DFT results

When SnGeSi$_6$O$_{16}$ in No. 5 is calculated with rigid-ion Morse (force field), the isotropic aggregate V$_S$ is 3.035 km s⁻¹ and the Debye temperature derived from elastic moduli is 392.1 K. When Sr$_2$PbBaHF$_7$ in No. 6 is calculated with SevenNet-0 (machine-learned potential), the isotropic aggregate V$_S$ is 2.168 km s⁻¹ and the Debye temperature derived from elastic moduli is 275.0 K. When Cr2MoWN4 in Fmm2 is calculated with PET-OMat-S (machine-learned potential), the isotropic aggregate V$_S$ is 3.822 km s⁻¹ and the Debye temperature derived from elastic moduli is 606.4 K. We ran PET-OMat-S (machine-learned potential) on Fe2SbAsS2 in P21 and found that its isotropic aggregate V$_S$ is 3.801 km s⁻¹ and its Debye temperature derived from elastic moduli is 502.4 K.